First-principles data

Within RPBE, the Σ3 (111)[1-10] symmetric tilt grain boundary in bcc W (pulled along its normal at 0 K with the lateral lattice held, 30-site bicrystal 4.5 Å across at its narrowest with boundaries 14 Å apart, 450 eV cutoff, strain counted from the clean bicrystal's length, tension positive) is found to have a normal stress under 18% tensile strain of 38.9 GPa, a normal stress under 21% tensile strain of 41.2 GPa and a normal stress under 22.5% tensile strain of 41.9 GPa.

B inserted interstitially at a Σ3 symmetric tilt grain boundary in BCC Mo (boundary plane (111), tilt axis [11̄0]) (one B atom per 0.17 nm² of boundary, pulled along its normal at 0 K with the lateral lattice held, 30-site bicrystal 4.5 Å across at its narrowest with boundaries 14 Å apart, strain counted from the clean bicrystal's length, tension positive) was studied in PBEsol (remark: not fully relaxed), where its normal stress under 18.75% tensile strain equals 23.9 GPa, its normal stress under 19.5% tensile strain equals 21.8 GPa and its normal stress under 21% tensile strain equals 23.1 GPa.